Computed values

Task: estimate the r²SCAN result for Hf₃MnFe₈ (R3m).
Answer: resistivity times mean free path along worst axis 27.7 ×10⁻¹⁶ Ω m² and spin polarisation of current 31 %

Task: estimate the r²SCAN result for HoCo3B2 (P6/mmm).
Answer: resistivity times mean free path along worst axis 44.1 ×10⁻¹⁶ Ω m²